Simulation summary

## Ag2SiS3 [Cc], (11-1) surface
r2SCAN results
surface formation energy: 0.36 J m-2

## Sr2AsBr [#166], (0001) face
r²SCAN+rVV10 results
surface formation energy: 0.46 J m-2